Q: What does B3LYP-D4/C-PCM with 12 explicit outer waters give for aqueous [Co(C3H4N2)(H2O)5]³⁺ (octahedral, quintet, ligand bound by 1 ring N, protonated at ring N; ligand, in any protonation state: imidazole) (remark: a ligand is largely a radical, so the oxidation state is only formal; a species may have a lower form)?
A: The average distance between Co and the coordinating ring N of the ligand is 2.152 angstrom, the average Co–O_w bond distance is 2.127 angstrom, the hydrogen-bond number N_HB (donor: solute, acceptor: outer waters) is 11 and the hydrogen-bond number N_HB (donor: outer waters, acceptor: solute) is 2.